Simulation summary

rhombohedral Sc3HfPd4 (space group R-3m, No. 166), (11-20)-oriented surface, film thickness 6.9 Å by HSE06 => DOS near E_F (about ±0.2 eV) 0.475 states/eV per atom